Relaxed structures from a DFT study of a neutral Cd atom on In's site in clean InP(110)

They can include metastable forms and reference structures, such as a clean host or a free molecule. Learned potentials proposed many of the starting structures, and made any amorphous part.

A slab (CdH12In53P54, net moment 1 μB), relaxed in r2SCAN+rVV10 with the first 24 atoms held:
120
Lattice="12.4857 0 0 0 11.7716 0 0 0 30" pbc="T T F"
H 0 1.01 6
H 4.162 1.01 6
H 8.324 1.01 6
H 0 6.896 6
H 4.162 6.896 6
H 8.324 6.896 6
H 2.081 3.589 6.261
H 6.243 3.589 6.261
H 10.405 3.589 6.261
H 2.081 9.475 6.261
H 6.243 9.475 6.261
H 10.405 9.475 6.261
In 0 0 7.429
In 4.162 0 7.429
In 8.324 0 7.429
P 2.081 4.414 7.429
P 6.243 4.414 7.429
P 10.405 4.414 7.429
In 0 5.886 7.429
In 4.162 5.886 7.429
In 8.324 5.886 7.429
P 2.081 10.3 7.429
P 6.243 10.3 7.429
P 10.405 10.3 7.429
P 0 1.383 9.541
P 4.161 1.381 9.542
P 8.324 1.382 9.542
In 2.081 2.855 9.467
In 6.243 2.853 9.463
In 10.405 2.854 9.466
P 0 7.267 9.543
P 4.162 7.268 9.541
P 8.324 7.269 9.54
In 2.081 8.74 9.465
In 6.242 8.741 9.466
In 10.405 8.74 9.465
P 2.081 4.316 11.567
P 6.243 4.317 11.56
P 10.404 4.317 11.564
In 0 5.787 11.608
In 4.162 5.788 11.606
In 8.323 5.788 11.603
P 2.08 10.202 11.564
P 6.242 10.203 11.565
P 10.406 10.202 11.563
In 0 11.674 11.605
In 4.16 11.673 11.607
In 8.324 11.673 11.606
In 6.242 2.849 13.648
P 0 1.383 13.671
P 4.16 1.38 13.676
P 8.324 1.38 13.674
In 2.081 2.853 13.661
In 10.404 2.852 13.657
P 0 7.264 13.678
P 4.162 7.266 13.674
P 8.324 7.268 13.669
In 2.08 8.736 13.656
In 6.242 8.738 13.657
In 10.407 8.737 13.654
P 6.242 4.317 15.735
P 10.404 4.318 15.748
In 4.161 5.79 15.747
In 8.322 5.788 15.738
P 2.079 10.203 15.745
P 6.242 10.205 15.748
P 10.408 10.204 15.743
In 0.002 11.679 15.742
In 4.159 11.675 15.749
In 8.325 11.673 15.746
P 2.082 4.316 15.755
In 0.001 5.789 15.754
P 0.004 1.391 17.809
P 4.16 1.382 17.822
P 8.326 1.382 17.817
In 6.242 2.851 17.824
In 10.406 2.858 17.846
P 0.002 7.268 17.827
P 4.159 7.268 17.817
P 8.321 7.278 17.802
In 2.082 8.744 17.843
In 6.234 8.746 17.847
In 10.407 8.741 17.836
In 2.085 2.866 17.862
P 6.239 4.327 19.899
P 10.408 4.306 19.945
In 0.01 5.788 19.893
In 4.153 5.811 19.9
In 8.331 5.791 19.853
P 2.077 10.19 19.942
P 6.237 10.19 19.95
P 10.406 10.192 19.929
In 4.156 11.679 19.89
In 8.319 11.67 19.877
In 12.483 11.674 19.862
P 2.087 4.303 19.968
P 8.343 7.309 21.928
P 4.149 1.405 21.983
P 8.309 1.391 21.972
P 12.48 1.38 21.95
In 6.233 2.873 22.016
P 0.015 7.253 22.002
P 4.179 7.259 21.991
In 10.401 2.847 22.081
In 2.058 2.881 22.139
In 2.104 8.736 22.086
In 6.229 8.745 22.101
In 10.44 8.758 22.075
In 8.455 5.442 23.592
In 0.007 11.276 23.628
In 4.166 11.274 23.636
In 8.326 11.263 23.63
In 12.478 5.355 23.674
Cd 3.821 5.467 23.702
P 6.19 4.475 24.008
P 10.395 4.11 24.326
P 2.084 10.041 24.298
P 6.246 10.041 24.314
P 10.411 10.037 24.296
P 1.957 4.033 24.409

A slab (CdH12In53P54, net moment 1 μB), relaxed in r2SCAN+rVV10 with the first 24 atoms held:
120
Lattice="12.4857 0 0 0 11.7716 0 0 0 30" pbc="T T F"
H 0 1.01 6
H 4.162 1.01 6
H 8.324 1.01 6
H 0 6.896 6
H 4.162 6.896 6
H 8.324 6.896 6
H 2.081 3.589 6.261
H 6.243 3.589 6.261
H 10.405 3.589 6.261
H 2.081 9.475 6.261
H 6.243 9.475 6.261
H 10.405 9.475 6.261
In 0 0 7.429
In 4.162 0 7.429
In 8.324 0 7.429
P 2.081 4.414 7.429
P 6.243 4.414 7.429
P 10.405 4.414 7.429
In 0 5.886 7.429
In 4.162 5.886 7.429
In 8.324 5.886 7.429
P 2.081 10.3 7.429
P 6.243 10.3 7.429
P 10.405 10.3 7.429
P 0 1.382 9.541
P 4.162 1.382 9.541
P 8.324 1.383 9.541
In 2.081 2.855 9.467
In 6.243 2.855 9.466
In 10.405 2.855 9.466
P 0 7.268 9.54
P 4.162 7.268 9.54
P 8.324 7.268 9.54
In 2.081 8.741 9.466
In 6.243 8.741 9.466
In 10.405 8.741 9.466
P 2.081 4.318 11.565
P 6.243 4.319 11.563
P 10.405 4.319 11.563
In 0 5.79 11.606
In 4.162 5.79 11.606
In 8.324 5.791 11.607
P 2.081 10.205 11.563
P 6.243 10.205 11.563
P 10.405 10.205 11.563
In 0 11.677 11.609
In 4.162 11.677 11.609
In 8.324 11.677 11.608
P 0 1.384 13.675
P 4.162 1.384 13.675
P 8.324 1.385 13.673
In 2.081 2.856 13.662
In 6.242 2.857 13.66
In 10.406 2.857 13.66
P 0 7.271 13.671
P 4.162 7.271 13.671
P 8.324 7.271 13.672
In 2.081 8.743 13.658
In 6.243 8.743 13.658
In 10.405 8.743 13.658
P 2.081 4.321 15.748
P 6.242 4.324 15.746
P 10.405 4.324 15.746
In 0.002 5.796 15.747
In 4.159 5.796 15.747
In 8.324 5.796 15.746
P 2.081 10.212 15.743
P 6.242 10.213 15.743
P 10.406 10.213 15.743
In 0.001 11.688 15.758
In 4.16 11.688 15.758
In 8.324 11.685 15.751
P 0.006 1.398 17.821
P 4.156 1.398 17.821
P 8.324 1.395 17.816
P 0 7.286 17.807
P 4.162 7.286 17.806
P 8.324 7.281 17.81
In 6.244 8.757 17.846
In 10.404 8.757 17.846
In 2.081 2.89 17.88
In 6.238 2.868 17.852
In 10.409 2.868 17.852
In 2.081 8.761 17.851
P 6.24 4.318 19.942
P 10.407 4.318 19.942
In 0.015 5.793 19.867
In 4.147 5.793 19.867
In 8.324 5.795 19.872
P 2.081 10.217 19.934
P 6.235 10.209 19.933
P 10.412 10.209 19.933
In 0.003 11.719 19.914
In 4.159 11.719 19.913
In 8.324 11.687 19.883
P 2.081 4.32 19.964
P 0.002 7.292 21.946
P 4.161 7.292 21.946
P 0.033 1.436 21.978
P 4.129 1.436 21.978
P 8.324 1.405 21.964
P 8.324 7.294 21.952
In 6.225 2.855 22.09
In 10.423 2.855 22.09
In 2.081 8.768 22.081
In 6.24 8.764 22.081
In 10.407 8.764 22.081
Cd 2.081 2.965 22.209
In 8.323 5.401 23.617
In 4.169 11.309 23.609
In 8.324 11.283 23.627
In 12.479 11.309 23.609
In 0.005 5.432 23.661
In 4.156 5.433 23.661
P 6.243 4.182 24.283
P 10.403 4.182 24.283
P 2.081 10.075 24.277
P 6.24 10.055 24.29
P 10.408 10.055 24.29
P 2.081 4.307 24.412

A slab (CdH12In53P54, net moment 0.8 μB), relaxed in r2SCAN+rVV10 with the first 24 atoms held:
120
Lattice="12.4857 0 0 0 11.7716 0 0 0 30" pbc="T T F"
H 0 1.01 6
H 4.162 1.01 6
H 8.324 1.01 6
H 0 6.896 6
H 4.162 6.896 6
H 8.324 6.896 6
H 2.081 3.589 6.261
H 6.243 3.589 6.261
H 10.405 3.589 6.261
H 2.081 9.475 6.261
H 6.243 9.475 6.261
H 10.405 9.475 6.261
In 0 0 7.429
In 4.162 0 7.429
In 8.324 0 7.429
P 2.081 4.414 7.429
P 6.243 4.414 7.429
P 10.405 4.414 7.429
In 0 5.886 7.429
In 4.162 5.886 7.429
In 8.324 5.886 7.429
P 2.081 10.3 7.429
P 6.243 10.3 7.429
P 10.405 10.3 7.429
P 0 1.383 9.54
P 4.162 1.383 9.541
P 8.324 1.383 9.54
In 2.081 2.856 9.467
In 6.243 2.856 9.467
In 10.405 2.856 9.467
P 0 7.269 9.541
P 4.162 7.269 9.539
P 8.324 7.269 9.541
In 2.081 8.742 9.467
In 6.243 8.742 9.467
In 10.405 8.742 9.466
P 2.081 4.318 11.564
P 6.243 4.318 11.564
P 10.405 4.322 11.563
In 0.002 5.792 11.609
In 4.162 5.791 11.605
In 8.322 5.792 11.609
P 2.081 10.206 11.564
P 6.243 10.206 11.564
P 10.405 10.205 11.564
In 0 11.678 11.608
In 4.162 11.678 11.609
In 8.324 11.678 11.608
P 0 1.388 13.671
P 4.162 1.387 13.673
P 8.324 1.388 13.671
In 2.082 2.862 13.666
In 6.242 2.862 13.666
In 10.405 2.862 13.661
P 0.003 7.27 13.675
P 4.162 7.269 13.667
P 8.321 7.27 13.675
In 2.084 8.744 13.662
In 6.24 8.744 13.662
In 10.405 8.738 13.656
P 10.405 4.329 15.747
P 2.079 10.216 15.745
P 6.245 10.216 15.745
P 10.405 10.204 15.742
In 8.328 11.682 15.745
In 12.482 11.682 15.745
P 2.088 4.327 15.75
P 6.236 4.326 15.75
In 0.007 5.798 15.757
In 4.163 5.823 15.77
In 8.317 5.798 15.756
In 4.162 11.688 15.753
P 4.162 1.403 17.813
P 8.327 1.392 17.806
P 12.483 1.392 17.806
P 0.008 7.287 17.819
P 4.162 7.28 17.825
P 8.317 7.286 17.819
In 2.105 8.749 17.847
In 6.22 8.748 17.847
In 10.405 8.747 17.847
In 2.076 2.881 17.867
In 6.249 2.881 17.868
In 10.405 2.871 17.851
P 2.084 4.327 19.934
P 6.241 4.327 19.934
P 10.405 4.336 19.932
In 0.022 5.794 19.88
Cd 4.162 5.819 19.907
In 8.303 5.793 19.88
P 2.082 10.206 19.944
P 6.243 10.206 19.944
P 10.406 10.207 19.935
In 0.004 11.691 19.874
In 4.163 11.696 19.879
In 8.321 11.69 19.875
P 4.163 1.425 21.957
P 8.329 1.409 21.959
P 12.482 1.409 21.959
P 0.008 7.307 21.961
P 4.163 7.336 21.974
P 8.317 7.307 21.961
In 2.074 2.9 22.058
In 6.252 2.9 22.058
In 10.405 2.888 22.07
In 2.094 8.783 22.118
In 6.231 8.783 22.117
In 10.405 8.768 22.086
In 0.004 5.415 23.624
In 8.323 5.415 23.624
In 4.164 5.456 23.61
In 4.163 11.326 23.642
In 8.329 11.312 23.642
In 12.483 11.312 23.642
P 2.092 4.19 24.271
P 6.235 4.19 24.272
P 10.406 4.18 24.283
P 2.078 10.102 24.319
P 6.248 10.102 24.319
P 10.406 10.067 24.294

A slab (CdH12In53P54, net moment 0.7 μB), relaxed in r2SCAN+rVV10 with the first 24 atoms held:
120
Lattice="12.4857 0 0 0 11.7716 0 0 0 30" pbc="T T F"
H 0 1.01 6
H 4.162 1.01 6
H 8.324 1.01 6
H 0 6.896 6
H 4.162 6.896 6
H 8.324 6.896 6
H 2.081 3.589 6.261
H 6.243 3.589 6.261
H 10.405 3.589 6.261
H 2.081 9.475 6.261
H 6.243 9.475 6.261
H 10.405 9.475 6.261
In 0 0 7.429
In 4.162 0 7.429
In 8.324 0 7.429
P 2.081 4.414 7.429
P 6.243 4.414 7.429
P 10.405 4.414 7.429
In 0 5.886 7.429
In 4.162 5.886 7.429
In 8.324 5.886 7.429
P 2.081 10.3 7.429
P 6.243 10.3 7.429
P 10.405 10.3 7.429
P 0 1.381 9.541
P 4.162 1.381 9.541
P 8.324 1.385 9.54
In 2.081 2.855 9.464
In 6.241 2.856 9.468
In 10.407 2.856 9.468
P -0.001 7.269 9.54
P 4.163 7.269 9.54
P 8.324 7.268 9.542
In 2.081 8.743 9.468
In 6.243 8.742 9.467
In 10.404 8.742 9.467
P 2.081 4.318 11.554
P 6.24 4.317 11.566
P 10.408 4.317 11.566
In 0.003 5.793 11.609
In 4.159 5.793 11.609
In 8.324 5.786 11.606
P 2.081 10.207 11.564
P 6.244 10.209 11.562
P 10.404 10.209 11.562
In 0.001 11.682 11.615
In 4.162 11.682 11.615
In 8.324 11.683 11.611
P 0.006 1.386 13.679
P 4.156 1.386 13.679
P 8.324 1.388 13.678
In 2.081 2.882 13.672
In 6.237 2.857 13.666
In 10.412 2.858 13.667
P 4.165 7.277 13.671
P 8.324 7.264 13.672
P 12.483 7.278 13.671
In 2.081 8.748 13.663
In 6.248 8.742 13.655
In 10.4 8.742 13.654
P 2.081 4.325 15.745
In 0.023 5.791 15.744
In 4.14 5.791 15.744
P 2.081 10.22 15.744
P 6.246 10.204 15.741
P 10.402 10.204 15.741
P 6.237 4.329 15.751
P 10.412 4.329 15.751
In 8.324 5.791 15.751
In 4.17 11.695 15.771
In 8.325 11.683 15.756
In 12.478 11.695 15.771
P 0.007 1.401 17.81
P 4.156 1.4 17.81
P 8.325 1.404 17.813
In 6.223 2.851 17.845
In 10.426 2.851 17.846
P 0.004 7.28 17.816
P 4.159 7.28 17.816
P 8.324 7.285 17.814
In 2.082 8.762 17.844
In 6.238 8.756 17.847
In 10.411 8.755 17.848
Cd 2.082 2.884 17.859
P 2.082 4.331 19.949
P 6.236 4.333 19.928
P 10.413 4.333 19.928
In 0.026 5.808 19.894
In 4.138 5.809 19.894
In 8.325 5.805 19.877
P 2.082 10.218 19.937
P 6.245 10.206 19.945
P 10.405 10.207 19.945
In 4.167 11.709 19.859
In 8.325 11.693 19.871
In 12.484 11.709 19.859
P 0.01 1.427 21.956
P 4.154 1.427 21.956
P 8.325 1.425 21.954
P 4.168 7.312 21.979
P 8.325 7.297 21.969
P 12.482 7.312 21.979
In 2.082 2.928 22.088
In 6.238 2.895 22.073
In 10.412 2.895 22.073
In 2.082 8.782 22.087
In 6.249 8.779 22.098
In 10.401 8.779 22.098
In 0.009 5.423 23.647
In 4.157 5.423 23.647
In 8.326 5.409 23.637
In 0.001 11.318 23.627
In 4.164 11.318 23.627
In 8.326 11.321 23.632
P 2.083 4.187 24.331
P 6.241 4.179 24.293
P 10.41 4.179 24.293
P 2.083 10.086 24.295
P 6.246 10.088 24.301
P 10.405 10.088 24.301

A slab (CdH12In53P54, net moment 0.7 μB), relaxed in r2SCAN+rVV10 with the first 24 atoms held:
120
Lattice="12.4857 0 0 0 11.7716 0 0 0 30" pbc="T T F"
H 0 1.01 6
H 4.162 1.01 6
H 8.324 1.01 6
H 0 6.896 6
H 4.162 6.896 6
H 8.324 6.896 6
H 2.081 3.589 6.261
H 6.243 3.589 6.261
H 10.405 3.589 6.261
H 2.081 9.475 6.261
H 6.243 9.475 6.261
H 10.405 9.475 6.261
In 0 0 7.429
In 4.162 0 7.429
In 8.324 0 7.429
P 2.081 4.414 7.429
P 6.243 4.414 7.429
P 10.405 4.414 7.429
In 0 5.886 7.429
In 4.162 5.886 7.429
In 8.324 5.886 7.429
P 2.081 10.3 7.429
P 6.243 10.3 7.429
P 10.405 10.3 7.429
P 0.005 1.38 9.542
P 4.157 1.38 9.542
P 8.324 1.384 9.542
In 2.081 2.875 9.479
In 6.236 2.855 9.47
In 10.411 2.855 9.47
P 4.166 7.274 9.538
P 8.324 7.263 9.543
P 12.482 7.274 9.538
In 2.081 8.744 9.469
In 6.246 8.741 9.464
In 10.401 8.741 9.464
P 2.081 4.317 11.558
P 6.236 4.321 11.568
P 10.411 4.321 11.568
In 0.023 5.783 11.599
In 4.139 5.783 11.6
In 8.324 5.782 11.608
P 2.081 10.213 11.562
P 6.246 10.2 11.56
P 10.402 10.2 11.56
In 4.169 11.689 11.626
In 8.324 11.678 11.611
In 12.48 11.689 11.625
P 0.006 1.388 13.669
P 4.157 1.389 13.67
P 8.324 1.393 13.672
In 6.223 2.839 13.655
In 10.425 2.839 13.655
Cd 2.081 2.871 13.661
P 0.003 7.267 13.673
P 4.159 7.267 13.674
P 8.324 7.271 13.672
In 2.081 8.748 13.654
In 6.238 8.742 13.656
In 10.41 8.742 13.656
P 2.081 4.331 15.749
P 6.236 4.333 15.737
P 10.413 4.334 15.737
In 8.324 5.794 15.744
P 2.081 10.223 15.742
P 6.245 10.21 15.748
P 10.404 10.21 15.748
In 4.168 11.701 15.724
In 8.325 11.687 15.739
In 12.481 11.701 15.725
In 0.025 5.798 15.759
In 4.138 5.797 15.758
P 0.008 1.406 17.809
P 4.155 1.405 17.809
P 8.324 1.406 17.809
In 2.082 2.905 17.837
In 6.237 2.877 17.833
In 10.411 2.878 17.833
P 4.166 7.298 17.821
P 8.324 7.285 17.814
P 12.483 7.299 17.821
In 2.082 8.769 17.84
In 6.247 8.765 17.849
In 10.402 8.765 17.85
P 6.241 4.328 19.935
P 10.408 4.328 19.936
In 0.005 5.816 19.88
In 4.159 5.817 19.88
In 8.325 5.809 19.877
P 2.082 10.219 19.94
P 6.245 10.221 19.943
P 10.405 10.221 19.943
In 0.002 11.707 19.873
In 4.161 11.707 19.874
In 8.325 11.707 19.876
P 2.082 4.328 19.958
P 0.002 1.418 21.971
P 4.162 1.418 21.971
P 8.324 1.421 21.969
P 0 7.305 21.973
P 4.163 7.305 21.973
P 8.325 7.303 21.967
In 2.082 2.894 22.102
In 6.242 2.894 22.085
In 10.407 2.894 22.085
In 2.082 8.78 22.086
In 6.244 8.779 22.087
In 10.405 8.779 22.088
In 0.003 5.419 23.643
In 4.161 5.419 23.643
In 8.325 5.418 23.637
In 0 11.302 23.639
In 4.165 11.302 23.639
In 8.325 11.306 23.637
P 2.082 4.185 24.318
P 6.244 4.182 24.302
P 10.406 4.182 24.302
P 2.082 10.069 24.303
P 6.246 10.068 24.304
P 10.404 10.068 24.305
